Simulation summary

SiBr₃N(CH₃)₂ on the Si-terminated (111) surface of C54-phase TiSi₂ | detailed balance with unit sticking on rev-vdW-DF2 (remark: this method missed its lab check on binding energies) | log10 of the desorption rate constant in s⁻¹ (200 °C): 11.2 | log10 of the desorption rate constant in s⁻¹ (300 °C): 12.4 | log10 of the desorption rate constant in s⁻¹ (400 °C): 13.2
amorphous GaZnO_x (Ga/Zn = 2/1), O atom (bonded to 2 Ga at 1.84 to 1.89 Å), undefected host, quenched structure no. 2 | r2SCAN with semicore states (remark: such values missed their lab check; a learned potential made the glass) | quadrupole coupling C_Q of ¹⁷O: 4.57 MHz
gas-phase dissociation Ni(MeCp)H → NiH + MeCp | PBE0-D3(BJ)//ωB97X-D3(BJ) (remark: not checked against measurements) | bond dissociation energy at 0 K: 2.74 eV
amorphous oxide with a metal composition of In:Ga:Zn = 1:3:2, O atom (bonded to 1 In, 1 Ga and 1 Zn; 2.94 Å from the defect) at an O vacancy holding one H (charge -1; as H on metal; the missing O was bonded to 3 Ga; nearest metals Ga at 1.4 Å, In at 2.1 Å, Zn at 2.4 Å, Ga at 3.3 Å and Ga at 3.4 Å) | DFT-r2SCAN (remark: not checked against measurements; a learned potential made the glass; metals trap two of the electrons, and in HSE06 such forms are almost never as stable as charge +1; without the cell's charged background, about 0.2 eV higher per unit of positive charge; with the core hole its sign may differ) | initial-state O 1s binding-energy shift (relative to its element's mean in the defect-free film): -0.29 eV | initial-state O 1s binding-energy shift (relative to the same atom without the defect): -0.11 eV